Calculated properties

an unsupported 6-cation-layer ZrO₂ (100) slab cleaved from the antipolar Pbca phase (1 adsorbed H₂O per face per 27 Å² surface unit cell, indices based on a 10.1 × 5.3 × 5.1 Å unit cell) was studied in one-shot HSE06 on r²SCAN+rVV10 orbitals and geometries (remark: the same calculation in r2SCAN+rVV10 missed its lab check; the bare film is only metastable), where its energy of adsorption on the initially bare film, per H₂O (negative when energetically favoured) equals -1.656 eV.
a free-standing (001) film of 3 cation layers cut from polar orthorhombic (Pca21) Hf0.5Zr0.5O2 (polar axis c, Hf and Zr in alternate planes, with 1 × (OH⁻ added on the positive face and H⁺ added on the negative face) per 26 Å² cell) was studied in r²SCAN on r²SCAN+rVV10 geometries (remark: not checked against measurements; the bare film is only metastable), where its reaction energy relative to the bare film per pair of charges added to the surfaces, with uptake of H₂O (negative if favorable) equals -3.368 eV.
Within PBEsol on r²SCAN+rVV10 geometries, a free-standing (101) film of 8 cation layers cut from polar orthorhombic (Pca21) HfO2 (polar axis c, with 2 × (OH⁻ added on the positive face and H⁺ added on the negative face) per 36 Å² cell) (remark: not checked against measurements; includes the effect of the field from its faces' net charge; the bare film is only metastable) is found to have a reaction energy relative to the bare film per pair of charges added to the surfaces, with uptake of H₂O (negative if favorable) of -2.171 eV.